1. KH2N (P21212, orthorhombic): r2SCAN+D3(BJ) (remark: doubtful: the cells may differ in a second way, such as a distortion that only some of them made, so their differences needn't come from the stated change) calculated largest gap near E_F 3.046 eV, calculated occupied-unoccupied gap 3.046 eV
2. InGa7Se4S4 (Pm, monoclinic): r2SCAN+D3(BJ)-ATM calculated largest gap near E_F 1.643 eV, calculated occupied-unoccupied gap 1.643 eV